Crystal	Symmetry	Functional	Calculated VBM–CBM gap [eV]
AcK₂NpTe₄	P2/m	HSE06	2.0
Cl₆CuPtTl	P312	HSE06	1.1